Simulation summary

rev-vdW-DF2 gives TiI* dissociation to Ti* and I* on γ-TiAl(110) with Al termination (remark: this method missed its lab check) a reaction barrier measured from the adsorbed reactant of 0.88 eV.

r2SCAN+rVV10//rev-vdW-DF2 predicts that the elementary step CHNH* + * → CNH* + H* on Rh(111) (remark: the same calculation in rev-vdW-DF2 missed its lab check; the slab's lower magnetic state isn't used) has a reaction barrier measured from the adsorbed reactant of 0.77 eV.

rev-vdW-DF2 gives the elementary step CH3CH(CH3)CHC(CH3)CH3* + * → CH3C(CH3)CHC(CH3)CH3* + H* on Ru(10-11) (remark: this method missed its lab check) a reaction barrier measured from the adsorbed reactant of 0.19 eV and an ETS − E(gas-phase reactant) of -1.31 eV.

RPBE//rev-vdW-DF2 predicts that the reaction BF2* → BF* + F* on Mo(110) has a reaction barrier measured from the adsorbed reactant of 0.40 eV.

rev-vdW-DF2 gives scission of surface-bound CHOH into surface-bound CH and OH on the Al/Rh termination of RhAl(110) (remark: this method missed its lab check) a reaction barrier measured from the adsorbed reactant of 0.32 eV.

optB88-vdW//rev-vdW-DF2 gives the reaction AlH(EtCp)* → Al(EtCp)* + H* on Al-terminated RuAl(100) (remark: the same calculation in rev-vdW-DF2 missed its lab check; the top lies below the separated reactants or products) a reaction barrier measured from the adsorbed reactant of 0.54 eV.

rev-vdW-DF2 gives the reaction Ti(N(CH3)2)(NH2)(Cp)* → Ti(NH2)(Cp)* + N(CH3)2* on N/Ti-terminated TiN(100) (remark: this method missed its lab check) a reaction barrier measured from the adsorbed reactant of 1.55 eV.

r2SCAN+rVV10//rev-vdW-DF2 gives the reaction Mo((CH3)3CN)2* → Mo(CH3C(CH2)(CH3)N)((CH3)3CN)* + H* on Si-terminated hexagonal MoSi2(10-11) (remark: the same calculation in rev-vdW-DF2 missed its lab check) a reaction barrier measured from the adsorbed reactant of 1.42 eV.

r2SCAN+rVV10//rev-vdW-DF2 predicts that the reaction Me-amd* → CH3NC(CH3)NCH2* + H* on Ir(111) (Me-amd: N,N'-dimethylacetamidinate) (remark: the same calculation in rev-vdW-DF2 missed its lab check) has a reaction barrier measured from the adsorbed reactant of 0.63 eV.

optB88-vdW//rev-vdW-DF2 predicts that the reaction Al(CH3CH(CH2)CH3)2(iPr-amd)* → Al(CH3CH(CH2)CH3)(iPr-amd)* + CH3CH(CH2)CH3* on Al/Ni-terminated NiAl(110) (iPr-amd: N,N'-diisopropylacetamidinate) (remark: the same calculation in rev-vdW-DF2 missed its lab check) has a reaction barrier measured from the adsorbed reactant of 1.00 eV and an ETS − E(gas-phase reactant) of -0.34 eV.

optB88-vdW//rev-vdW-DF2 gives the elementary step SiH2Cl* + * → SiH2* + Cl* on Ni(111) (remark: the same calculation in rev-vdW-DF2 missed its lab check) a reaction barrier measured from the adsorbed reactant of 0.22 eV.

rev-vdW-DF2 gives the reaction CH3NHCH2* → CH3NHCH* + H* on Co(0001) (remark: this method missed its lab check) a reaction barrier measured from the adsorbed reactant of 0.48 eV.

RPBE//rev-vdW-DF2 gives ring ligand loss from adsorbed Ti(cyclo[CCHCHCHCHCH]) to give Ti* and cyclo[CCHCHCHCHCH]* on the Al termination of Al3Ti(110) (remark: the saddle has no imaginary mode on a rigid slab; the program warned about an electronic state) a reaction barrier measured from the adsorbed reactant of 1.62 eV.

optB88-vdW//rev-vdW-DF2 predicts that C2H2* ⟶ CHC* + H* at the Si-terminated (011) facet of IrSi (lattice constants b < a < c) (remark: the same calculation in rev-vdW-DF2 missed its lab check) has a reaction barrier measured from the adsorbed reactant of 1.28 eV and an ETS − E(gas-phase reactant) of -0.83 eV.

optB88-vdW//rev-vdW-DF2 gives the reaction Mo((CH3)3CN)(NH2)* → Mo((CH3)3CNH)(NH)* on Mo/N-terminated β-Mo2N(001) (remark: the same calculation in rev-vdW-DF2 missed its lab check; the program warned about an electronic state; a much lower path may exist) a reaction barrier measured from the adsorbed reactant of 2.66 eV.

r2SCAN+rVV10//rev-vdW-DF2 predicts that the reaction CCHCHCHC* → CHCHCHC* + C* on Ni/Si-terminated NiSi(010) (axes b < a < c) (remark: the same calculation in rev-vdW-DF2 missed its lab check; the surface itself rearranges) has a reaction barrier measured from the adsorbed reactant of 1.54 eV.